Calculated properties

formula; method; remark; thermochemical onset at 0 K [eV]
electron-attachment-induced fragmentation of vapor-phase TeBr(NH2) into Te(NH2)⁻ and neutral Br; r²SCAN-D4//ωB97X-D3(BJ); not checked against measurements; 0.83
the gas-phase ion-pair formation e⁻ + IrCp(C2H4)2 → IrCp(C2H4)⁻ + C2H4⁺ + e⁻; PBE0-D3(BJ)//ωB97X-D3(BJ); not checked against measurements; 11.57
gas-phase dissociative ionization e⁻ + SiMe2(iBu) → SiMe(iBu)⁺ + CH3 + 2 e⁻; CCSD(T)//ωB97X-D3(BJ); not checked against measurements; 10.16
reaction ZnCl2(PH3)(g) + e⁻ → ZnCl2⁻(g) + PH3⁺(g) + e⁻; r²SCAN-D4//ωB97X-D3(BJ); not checked against measurements; 8.93
the gas-phase dissociative ionization e⁻ + HfCp2Br → HfCpBr + Cp⁺ + 2 e⁻; r²SCAN-D4//ωB97X-D3(BJ); "not checked against measurements; a ground state's spin is unsure"; 12.71
reaction SnCl2I(g) + e⁻ → SnClI(g) + Cl⁻(g); r²SCAN-D4//ωB97X-D3(BJ); not checked against measurements; -1.41
electron-induced dipolar dissociation of gaseous AsFBr2 into F⁻ and AsBr2⁺; CCSD(T)//ωB97X-D3(BJ); not checked against measurements; 9.48
dissociative ionization of gaseous VO2Br into VO2 + Br⁺ + 2 e⁻ by electron impact; B2GP-PLYP-D3(BJ)//ωB97X-D3(BJ); not checked against measurements; 15.91
the gas-phase dissociative ionization e⁻ + AsH2(vinyl) → AsH(vinyl) + H⁺ + 2 e⁻; PBE0-D3(BJ)//ωB97X-D3(BJ); not checked against measurements; 16.47
gas-phase ion-pair formation e⁻ + IrMe(CO)4 → IrMe(CO)3⁻ + CO⁺ + e⁻; ωB97M-V//ωB97X-D3(BJ); not checked against measurements; 13.86
gas-phase dissociative electron attachment e⁻ + BMeI → BI⁻ + CH3; B2GP-PLYP-D3(BJ)//ωB97X-D3(BJ); not checked against measurements; 2.47
gas-phase ion-pair formation e⁻ + HfCpF → HfCp⁺ + F⁻ + e⁻; r²SCAN-D4//ωB97X-D3(BJ); "not checked against measurements; a ground state's spin is unsure"; 9.63